gaseous CaBr (name: calcium monobromide) was studied in ωB97X-D3(BJ), where its Ca-Br distance equals 2.569 Å.